Computed values

tetragonal intermetallic NbIn₂ [P4/mmm, no. 123] by LDA (VWN) => density of states within about 0.2 eV of the Fermi level 0.403 states/eV per atom, mean Fermi velocity 5.575 10⁵ m/s